- C4H3BrClN3 (P21/c): r2SCAN+rVV10 Br 4p electron count per atom (filled states) 5.0, occupied Br 4p band center relative to the valence band maximum -2.61 eV, Cl 3p electron count per atom (filled states) 5.1, occupied Cl 3p band center relative to the valence band maximum -3.46 eV
- ScNi3Ge2 (P63/mmc): r2SCAN spectral width of the indefinite-permittivity range 0.00 eV, mean ε2 over 800–2500 nm (interband only, no Drude term) 35
- Sc3PaS6 (P21/m): r2SCAN magnetic moment on the protactinium atom 1.06 μB
- CaNiSi3 (I4mm): r2SCAN unscreened Drude ħω_p 4.86 eV, lowest principal unscreened plasma frequency 3.91 eV, lowest-energy plasmon 16.73 eV, total solar absorptance of an opaque surface 41 %, fraction of daylight transmitted by a 10-nm-thick film 23 %, spectral width of the indefinite-permittivity range 0.00 eV
- ordered Ni3Sn0.5Ge0.5 (P-6m2): HSE06 computed band gap Eg 0.00 eV
- Al2PuAmO6 (I-42m): r2SCAN+U average atomic basin volume of aluminum from Bader analysis 3.0 Å3, average atomic basin volume of plutonium from Bader analysis 16.3 Å3, average atomic basin volume of americium from Bader analysis 16.1 Å3, average atomic basin volume of oxygen from Bader analysis 11.2 Å3
- LiInPaCl6 (P-31c): r2SCAN+rVV10 shifted to the HSE06 gap static refractive index n(0) 1.76, ε∞ 3.10, real refractive index (589 nm) 1.79, Δn (long-wavelength limit) 0.005, refractive-index anisotropy at 589 nm 0.007, Abbe number Vd 33
- Ba6O5F (C2/m): r2SCAN Vzz(F) 0.11 ×10²¹ V/m², EFG asymmetry parameter η at the F site 0.15
- Hf4IrBi2 (I4/mcm): r2SCAN real part of the dielectric function at 633 nm 8.6, ε2 at 633 nm 21
- ordered BaCu2Sb1.5As0.5 (P-4m2): r2SCAN incompressibility 66 GPa
- Li8Bi2Po (Immm): r2SCAN shifted to the HSE06 gap static refractive index n(0) 2.97, ε∞ 8.82, real refractive index (589 nm) 3.48, Δn (long-wavelength limit) 0.111, refractive-index anisotropy at 589 nm 0.052, direct absorption onset at α = 1 μm⁻¹ 1.51 eV
- Ce3CBi (Pm-3m): r2SCAN density of states at the Fermi energy including spin-orbit interaction 1.43 per eV per atom